Calculated properties

Compound  Symmetry  Method  Bulk modulus B_0 [GPa]
monoclinic As3Ga2In2Sb  Pm, #6  GGA-PBEsol  56